According to hybrid DFT (HSE06), CsAc2F7 [Cmmm] has a calculated energy gap of 7.64 eV.